{"compound": "titanium monoxide", "space_group": "Pm-3m", "method": "AM05", "B0 [GPa]": 224}
{"compound": "zinc-blende gallium arsenide", "experimental value": "bulk modulus = 75.4 GPa (298 K, adiabatic)", "method": "MACE-MPA-0 (machine-learned potential)", "B0 [GPa]": 65}
{"compound": "MnZnO2", "space_group": "Cm", "method": "PET-OMat-S (machine-learned potential)", "remark": "doubtful", "B0 [GPa]": 113}
{"compound": "Co3Fe", "space_group": "Pm-3m", "method": "GGA-PBE", "B0 [GPa]": 203}
{"compound": "ZnIn₂GeO₆", "space_group": "P-6m2", "method": "GGA-PBE", "B0 [GPa]": 124}
{"compound": "InGaAlN₃", "space_group": "Imm2", "method": "GGA-PBE", "B0 [GPa]": 157}
{"compound": "RuMoN₂", "space_group": "P-3m1", "method": "PET-OMat-S (machine-learned potential)", "B0 [GPa]": 307}
{"compound": "MgZnO₂", "space_group": "R-3m", "method": "r²SCAN", "B0 [GPa]": 179}
{"compound": "TiN", "space_group": "P-6m2", "experimental value": "TiN (Fm-3m): bulk modulus = 292 GPa", "method": "GGA-PBEsol", "B0 [GPa]": 274}
{"compound": "LaYCO", "space_group": "R3m", "method": "MACE-MPA-0 (machine-learned potential)", "B0 [GPa]": 130}
{"compound": "In₂GaN₃", "space_group": "I4/mmm", "method": "PET-OMat-S (machine-learned potential)", "B0 [GPa]": 167}
{"compound": "InGa₅As₆", "space_group": "P3m1", "method": "PET-OMAD-S (machine-learned potential)", "B0 [GPa]": 61}
{"compound": "Be₅Au", "space_group": "F-43m", "method": "CHGNet 0.3.0 (machine-learned potential)", "B0 [GPa]": 120}
{"compound": "Mn₆AuAlC₂", "space_group": "P4/mmm", "method": "GGA-PBEsol", "B0 [GPa]": 207}
{"compound": "GaAlAsSb", "space_group": "R3m", "method": "MACE-MPA-0 (machine-learned potential)", "B0 [GPa]": 57}
{"compound": "CdHgZnTe₃", "space_group": "Imm2", "method": "GGA-PBEsol", "B0 [GPa]": 44}
{"compound": "rutile hafnia", "experimental value": "HfO2 (PbCl2 type, Pnma): bulk modulus = 340 GPa", "method": "MACE-MPA-0 (machine-learned potential)", "B0 [GPa]": 211}
{"compound": "Sc2GaN3", "space_group": "I4/mmm", "method": "WC", "B0 [GPa]": 206}
{"compound": "HgMnS₂", "space_group": "P3m1", "method": "MACE-MPA-0 (machine-learned potential)", "B0 [GPa]": 44}
{"compound": "Ga₄AsPN₂", "space_group": "P-42m", "method": "PET-OMAD-S (machine-learned potential)", "B0 [GPa]": 110}
{"compound": "Ti₃Ir₃GeSi₂", "space_group": "P-6", "method": "MACE-MPA-0 (machine-learned potential)", "B0 [GPa]": 208}
{"compound": "CaGe₆N₈", "space_group": "Imm2", "method": "PET-MAD-S 1.6 (machine-learned potential)", "B0 [GPa]": 89}
{"compound": "InGa₅Al₂P₈", "space_group": "Cm", "method": "PET-MAD-S 1.6 (machine-learned potential)", "B0 [GPa]": 78}
{"compound": "zirconium germanate", "space_group": "P2/c", "experimental value": "ZrGeO4 (I41/a): bulk modulus = 238 GPa", "method": "rigid-ion Morse (force field)", "B0 [GPa]": 205}
{"compound": "Ti₃W₃Al₂C₄", "space_group": "P3m1", "method": "MACE-MPA-0 (machine-learned potential)", "B0 [GPa]": 235}
{"compound": "SnSiO₄", "space_group": "Pnc2", "method": "GGA-PBEsol", "B0 [GPa]": 218}
{"compound": "indium(I) bromide", "space_group": "Pm-3m", "method": "GGA-PBEsol", "B0 [GPa]": 28}
{"compound": "fcc silver", "experimental value": "bulk modulus = 103.6 GPa (single crystal, from (C11+2C12)/3, ultrasonic)", "method": "GFN1-xTB (tight binding)", "B0 [GPa]": 113}
{"compound": "CdI2-type hafnium diselenide", "method": "DFT-LDA", "B0 [GPa]": 40}
{"compound": "Ir₂NiCu", "space_group": "P-6m2", "method": "SevenNet-0 (machine-learned potential)", "B0 [GPa]": 231}
{"compound": "LaIn₃", "space_group": "Pm-3m", "method": "GGA-PBE", "B0 [GPa]": 50}
{"compound": "Nb₂TiN₃", "space_group": "P2/m", "method": "PET-OMat-S (machine-learned potential)", "B0 [GPa]": 270}